First-principles data

| compound | symmetry | system | method | remark | result |
|---|---|---|---|---|---|
| Ti5CN3 | R-3m | - | DFT-r2SCAN | the magnetic order is undecided | maximum local magnetic moment 0.11 Bohr magnetons; magnetisation μ_0M 0.04 T; spin polarization ratio at the Fermi energy (absolute value) 3 %; min(E_non-FM) − E_FM 2 meV per magnetic atom |
| Co4 Ir1 Pt4 | No. 65 | - | DFT-r2SCAN | - | heat of formation -0.09 eV per atom |
| Ag2 Ba3 Mg4 | No. 140 | - | r2SCAN+rVV10 | the magnetic order is undecided | net spin moment 0.07 Bohr magnetons per atom |
| Mg16 Ni1 O48 Ti15 | No. 146 | - | DFT-r2SCAN | - | bulk modulus 178 GPa |
| Na1 Nd12 Te14 | No. 25 | - | r2SCAN+rVV10 | - | heat of formation -1.66 eV per atom |
| Ge4 Li10 O20 Si1 Sr5 | No. 1 | native Li interstitial | DFT-r2SCAN | - | effective volume of one added lithium atom 11.9 Å^3 |
| Mg2HfTiN4 | C2/c | (20-1) surface | the study of adsorption in HSE06 (starting from r2SCAN+rVV10's structures) | - | adsorption energy E_ads of CO calculated with the HSE06 hybrid functional -0.73 eV |
| C3 Hg2 Zr4 | No. 164 | (0001) facet | DFT-r2SCAN | - | surface energy per unit area 0.97 J/m2 |
| Mo3 N6 O6 Sr3 Y2 | No. 206 | Hf incorporated on the Y sublattice | the study of a defect in HSE06 (with r2SCAN's lattice and size correction) | - | hafnium donor binding energy below the conduction band edge with the HSE06 hybrid functional 0.53 eV; HSE06 depth of the defect's deepest level from the nearer band edge 0.53 eV |
| Al2 Os1 | No. 139 | - | r2SCAN+rVV10 | - | bulk modulus 209 GPa |
| Cs1 N4 Zr3 | No. 166 | - | DFT-r2SCAN | - | bulk modulus 149 GPa |
| Hg2 S4 Sn1 | No. 82 | - | r2SCAN+rVV10 | - | volumetric mass density 6.14 g/cc; energy relative to the most stable decomposition products 52 meV per atom; cohesive energy per atom 2.77 eV per atom |